1. α-cristobalite SiO2(101) with 4.9 single silanols per nm², band of the rock of CH3 bonded to C (mixed with the rock of CH2 bonded to C and O; the highest in wavenumber of 3 such; one mode per cell) at the reacting site after the step O-H* + SiMe3(OEt) → O-SiMe2(OEt)* + CH4, 1.6 nm² cell: r2SCAN+rVV10 (remark: the product may have lower forms) contribution of the assigned motion to the band 42 %